crystal	symmetry	system	functional	remark	substitution energy [eV]
InAl5Sb6	P3m1	Pb replacing In, 1 out of 4	DFT (PBEsol)	-	1.1
TiHfCN	P4mm	Zr replacing Ti (next to 5 C and 1 N), 1 out of 12	OFR2	doubtful: it includes the strain energy of another functional's geometry	0.0
Pb2Bi2S3Po2	P-3m1	Sb replacing Po, 1 out of 8	r2SCAN+rVV10	doubtful	1.0
Ti5Cu	Cmmm	Li replacing Cu, 1 out of 6	DFT (PBEsol)	-	1.2